Simulation summary

crystal & system & method & remark & shift in the vacuum electrostatic potential step, Δ(V$_{above}$ − V$_{below}$) [mV] & out-of-plane 2D switchable polarisation (magnitude of ΔP$_{z}$/2) [pC/m] \\
\hline
bilayer of α-In$_{2}$Se$_{3}$-type Ga$_{2}$Te$_{3}$ (fourfold side up) on α-In$_{2}$Se$_{3}$-type Ga$_{2}$Te$_{3}$ (fourfold side down) sliding from AbBcA BaCcB to AbBcA CbAaC stacking & stacking notation starts at the bottom, capitals mark anions & optB86b-vdW & not checked against measurements; rough, as the gap is nearly or fully closed; a layer's own planes slip at some shifts, so it may keep its form only by symmetry & -34.6 & 0.153 \\